{"compound": "amorphous Al2O3 bearing 7.2 fluorine atoms per square nanometer", "system": "Al atom (bonded to 2 C, and to F of the surface) of intact adsorbed AlEt3, coverage 0.90 per nm²", "method": "PBEsol ΔSCF on r²SCAN+rVV10 geometries", "remark": "its lab check passed, but had no case like this; one small patch, and a learned potential made the glass; the surface is metastable, as it has a lower form; partly dissociated, with a bond stretched by over 18%; a bond of the surface opens", "ΔBE(Al 2p3/2) vs. the substrate peak [eV]": -0.71}